{"formula": "CoRuMg2Sb2", "sg": "C2/c", "case": "neutral Mg on the Co site, 24-atom cell, μi = μi(pure element)", "xc": "GGA-PBEsol", "formation energy E_f [eV]": 0.51}